Computed values

Formula & Symmetry & Case & Theory & Result \\
\hline
monoclinic gallium(III) selenide & - & ε_biax = -1.5% in the (100) plane & PET-MAD-S 1.6 (machine-learned potential) & strain-induced change in total energy 3.135 meV per atom; mean in-plane normal stress in the tension-positive convention -1.379 GPa \\
PtNi3Ge4 & Pm, no. 6 & ε_biax = +0.75% in the (100) plane & MACE-MPA-0 (machine-learned potential) & strain-induced change in total energy 0.506 meV per atom; mean in-plane normal stress in the tension-positive convention 0.742 GPa \\
tantalum pentoxide & Cmmm, no. 65 & +3% [001] uniaxial strain & MACE-MPA-0 (machine-learned potential) & strain-induced change in total energy 22.91 meV per atom; uniaxial tensile stress (negative in compression) 16.57 GPa \\
ordered Hf0.5Zr0.5O2 & Cmmm, no. 65 & -1.6% [001] uniaxial strain & PET-OMat-S (machine-learned potential) & strain-induced change in total energy 3.681 meV per atom; uniaxial tensile stress (negative in compression) -5.809 GPa \\
BiCu3S3 & R-3, no. 148 & ε_biax = +1.6% in the (0001) plane & PET-OMAD-S+D3(BJ) (machine-learned potential) & strain-induced change in total energy 3.514 meV per atom; mean in-plane normal stress in the tension-positive convention 2.032 GPa \\
hexagonal GeSb4Te7 & P-3m1 & +1.2% biaxial strain in the (0001) plane & rev-vdW-DF2 & strain-induced change in total energy 1.882 meV per atom; mean in-plane normal stress in the tension-positive convention 0.791 GPa \\
ordered Si0.5Ge0.5 & P3m1, no. 156 & +0.5% [1-100] uniaxial strain & Tersoff (force field) & strain-induced change in total energy 0.242 meV per atom; uniaxial tensile stress (negative in compression) 0.727 GPa \\
LaEuP2O8 & I-4m2, no. 119 & ε_biax = +2% in the (110) plane & PET-OMat-S (machine-learned potential) & strain-induced change in total energy 4.775 meV per atom; mean in-plane normal stress in the tension-positive convention 2.738 GPa \\
ScTaSe2Te2 & P3m1, no. 156 & +2% axial strain along [11-20] at fixed cross-section & PBE+D3(BJ) & strain-induced change in total energy 2.248 meV per atom; uniaxial tensile stress (negative in compression) 1.670 GPa \\
hafnium germanate & I4_1/a, no. 88 & ε_biax = -3% in the (001) plane & PET-OMAD-S+D3(BJ) (machine-learned potential) & strain-induced change in total energy 29.61 meV per atom; mean in-plane normal stress in the tension-positive convention -16.12 GPa \\
MgSO & R3m, no. 160 & ε_biax = -0.8% in the (0001) plane & r²SCAN+rVV10 & strain-induced change in total energy 1.022 meV per atom; mean in-plane normal stress in the tension-positive convention -1.230 GPa \\
GaAl2N3 & P3m1, no. 156 & +3% biaxial (0001) strain at constant perpendicular cell length & CHGNet 0.3.0 (machine-learned potential) & strain-induced change in total energy 24.15 meV per atom; mean in-plane normal stress in the tension-positive convention 11.25 GPa \\
Zr2TiSiO8 & I-4m2 & +1% biaxial strain in the (001) plane & MACE-MPA-0 (machine-learned potential) & strain-induced change in total energy 2.299 meV per atom; mean in-plane normal stress in the tension-positive convention 2.990 GPa \\
4H-silicon carbide & - & ε_biax = -0.75% in the (0001) plane & GFN1-xTB (tight binding) & strain-induced change in total energy 1.988 meV per atom; mean in-plane normal stress in the tension-positive convention -3.796 GPa \\
ordered W0.5Mo0.5N & P6_3/mmc, no. 194 & +2% [1-100] uniaxial strain & MACE-MPA-0 (machine-learned potential) & strain-induced change in total energy 6.598 meV per atom; uniaxial tensile stress (negative in compression) 10.44 GPa \\
InGaAlSb3 & P3m1, no. 156 & +2.25% [1-100] uniaxial strain & PET-OMat-S (machine-learned potential) & strain-induced change in total energy 3.051 meV per atom; uniaxial tensile stress (negative in compression) 1.355 GPa \\
GaB4P5 & Cm, no. 8 & ε_biax = -1.2% in the (001) plane & PET-OMat-S (machine-learned potential) & strain-induced change in total energy 3.403 meV per atom; mean in-plane normal stress in the tension-positive convention -3.522 GPa \\
Ag3AuI4 & P3m1, no. 156 & ε_biax = -0.5% in the (0001) plane & PET-OMAD-S+D3(BJ) (machine-learned potential) & strain-induced change in total energy 0.278 meV per atom; mean in-plane normal stress in the tension-positive convention -0.321 GPa \\
ordered PbS0.5Se0.5 & - & sheet, biaxially strained in plane by +0.75% & DFT (PBEsol) & strain-induced change in total energy 1.139 meV per atom; mean normal membrane stress (tension positive) 0.536 N/m \\
paraelectric lithium niobate & - & ε_biax = -3% in the (0001) plane & DFT-LDA & strain-induced change in total energy 19.63 meV per atom; mean in-plane normal stress in the tension-positive convention -10.24 GPa \\
ordered Sn0.5Ge0.25Si0.25O2 & Cmm2, no. 35 & -4.5% [001] uniaxial strain & DFT (PBEsol) & strain-induced change in total energy 29.31 meV per atom; uniaxial tensile stress (negative in compression) -20.60 GPa \\
CoNi3Si8 & R-3m, no. 166 & +2% axial strain along [100] at fixed cross-section & GFN1-xTB (tight binding) & strain-induced change in total energy 1.437 meV per atom; uniaxial tensile stress (negative in compression) 1.419 GPa \\
KLaTi2O6 & P4/mmm, no. 123 & under +2.4% shear between [100] and [001] & DFT-LDA & strain-induced change in total energy 2.269 meV per atom; shear stress 2.608 GPa \\
CuFeV2O7 & C2, no. 5 & +2.4% biaxial (010) strain at constant perpendicular cell length & SevenNet-l3i5 (machine-learned potential) & strain-induced change in total energy 9.910 meV per atom; mean in-plane normal stress in the tension-positive convention 5.088 GPa \\